Calculated properties

- ferroelectric lithium metatantalate, Ti interstitial defect: DD-RSH-CAM (remark: the guest may have taken a host atom's site) distance from the Ti atom to its nearest neighbour, O (charge +4) 1.89 Å, distance from the Ti atom to its nearest neighbour, O (charge +3) 2.00 Å, distance from the Ti atom to its nearest neighbour, O (charge +1) 2.11 Å, distance from the Ti atom to its nearest neighbour, O (charge 0) 2.09 Å